Computed values

| Crystal | Symmetry | Functional | Lowest optical phonon at the zone centre (negative if imaginary) [cm⁻¹] | Mean lattice thermal conductivity at 300 K [W/(m K)] | Mean lattice thermal conductivity at 300 K with a single isotope of each element [W/(m K)] | lab value |
|---|---|---|---|---|---|---|
| monoclinic ordered Ge<sub>0.25</sub>Si<sub>0.75</sub> | P2/m, no. 10 | r²SCAN | 89.57 | 64.26 | 72.56 | Ge0.25Si0.75 (alloy, amorphous): thermal conductivity 0.76 W/(m K) (298 K, cross-plane, sputtered film) |